Simulation summary

bare ruthenium(0001), bis(cyclopentadienyl)cobalt adsorbed on a full inhibitor layer of (dimethylamino)trimethylsilane (bound by SiMe3(NMe2) → SiC5H14N* + ½ H2; 1.9 per nm²), 1.57 nm² periodic slab model
functional: r2SCAN+rVV10
interatomic distance of the closest molecule–inhibitor carbon–carbon pair: 3.09 angstrom
z(Co, precursor) − z(top heavy atom, undisturbed layer): 1.8 angstrom
net charge of the adsorbed molecule by Bader charge analysis: 0.05 e